Calculated properties

Y2AgGa in P4/mmm / MS2 / volume 23 Å³ per atom
In₂AuPd in P3̄m1, trigonal, +3% biaxial strain parallel to (0001) / r2SCAN meta-GGA (remark: without LO-TO splitting) / top optical phonon 201 cm⁻¹